DFT results

formula; case; functional; remark; result
a free-standing (100) film of 8 cation layers cut from tetragonal (P42/nmc) HfO2; indexed on a 3.6 × 3.6 × 5.2 Å cell, with 3 × (O added as a peroxide) on each face per 37 Å² cell; r2SCAN+rVV10; not checked against measurements; parent-crystal ΔE vs. bulk monoclinic (P21/c) 127.8 meV per cation
unsupported (110) nanosheet comprising 3 cationic layers of orthorhombic Pbcn-ZrO₂; indexed on a 5.0 × 5.6 × 5.2 Å cell, bare; PBEsol on r2SCAN+rVV10 geometries; not checked against measurements; parent-crystal ΔE vs. bulk monoclinic (P21/c) 159.5 meV per cation
a free-standing (111) film of 5 cation layers cut from polar orthorhombic (Pca21) Hf0.5Zr0.5O2; polar axis c, Hf and Zr in alternate planes, bare; PBEsol on r2SCAN+rVV10 geometries; not checked against measurements; "parent-crystal ΔE vs. bulk monoclinic (P21/c) 55.2 meV per cation; vacuum level offset ΔE_vac (positive polar face minus negative polar face) -1.73 eV"